Simulation summary

With SOGGA, we obtain for Ti3B4 [C2/m] a density of states within about 0.4 eV of the Fermi level of 0.410 states/eV per atom.
Calculations on monoclinic ScCr$_2$Te$_4$(001) surface [C2/m, monoclinic] (18.4 Å slab) with PBEsol+DMFT yield a largest lasting moment of a d shell in the paramagnet of 4.294 μB and a largest instantaneous moment of a d shell of 4.383 μB.